{"compound": "GdNbO4", "space_group": "C2/c", "system": "Na replacing Nb, 1 of 4 replaced", "method": "PBEsol", "net magnetic moment of the simulation cell (spin only) [μB]": 24, "maximum spin magnetic moment on a single atom [μB]": 6.814}
{"compound": "CsAlCl4", "space_group": "Pnma", "system": "(100) slab, 5.8 Å thick film", "method": "PBEsol", "EA [eV]": 1.9}
{"compound": "Zr2InGa2", "space_group": "P4/mbm", "method": "vdW-DF3-opt2", "remark": "doubtful: it includes the strain energy of another functional's geometry", "E_f [eV per atom]": -0.5}
{"compound": "W9Tl2Si16", "space_group": "C2", "system": "middle dopant–dopant configuration", "method": "LAK", "remark": "doubtful: it includes the strain energy of another functional's geometry", "pair interaction energy (negative = attractive) [eV]": -0.602}
{"compound": "NaInSi2O6 pyroxene", "system": "B replacing Si, 1 of 8 replaced", "method": "PET-OMat-S (machine-learned potential)", "ΔE_sub [eV]": 3.5}
{"compound": "MgSbSe2Br", "system": "(110) surface slab, with a thickness of about 11 Å, orientation given in the ordered crystal's own axes", "method": "HISS+SOC", "calculated band-gap energy [eV]": 2.5}
{"compound": "Mg3Ni2Ga", "space_group": "Fd-3m", "system": "neutral C in an interstitial position, 24 atoms per supercell", "method": "mTASK", "mean density of states in a window of roughly ±0.4 eV centred on E_F [states/eV per atom]": 0.373}
{"compound": "Mg3La3PdIn2", "space_group": "P-62m", "system": "(10-10) slab, 13.2 Å thick film", "method": "HSE06", "remark": "doubtful: it includes the strain energy of another functional's geometry", "surface energy [J m-2]": 1.0}